Simulation summary

With r2SCAN, we obtain for Ti3NbCo4Ni2Al2 (space group Cm) a ρ_calc of 6.932 g/cm^3, an avg. NN distance rNN of 2.486 Å, a lattice parameter a of 8.330 Å, a lattice constant b of 5.742 Å, a unit-cell edge length c of 6.793 Å and a conventional unit cell angle β of 108.4 deg.
With r2SCAN, we obtain for InAg4Y (space group F-43m, no. 216) a ΔHf of -0.26 eV atom⁻¹.